Formula; System; Theory; Remark; Result
unsupported 5-cation-layer HfO2 (111) slab cleaved from the monoclinic P21/c phase; with 4 HF taken up on each face per 49 Å² cell; r2SCAN+rVV10; "the same calculation in HSE06 missed its lab check; sensitive to the arrangement of H; the k-mesh can miss a band edge"; ionisation energy (from the bulk band edge, mean of both faces) 7.84 eV
a free-standing (010) film of 12 cation layers cut from monoclinic (P21/c) Hf0.5Zr0.5O2; Hf and Zr in alternate planes, bare; one-shot HSE06 on r2SCAN+rVV10 orbitals and geometries; "this method missed its lab check; the k-mesh can miss a band edge"; "ionisation energy (from the bulk band edge, face with the higher vacuum level) 8.91 eV; ionisation energy (from the bulk band edge, face with the lower vacuum level) 8.83 eV"
unsupported (101) nanosheet comprising 5 cationic layers of t-ZrO2 (P42/nmc); indexed on a 3.6 × 3.6 × 5.2 Å cell, at -1.5% biaxial strain, bare; r2SCAN+rVV10; "not checked against measurements; the k-mesh can miss a band edge"; "ionisation energy (mean of both faces) 7.29 eV; electron affinity (mean of both faces) 3.02 eV; computed band gap (counting any surface states) 4.3 eV"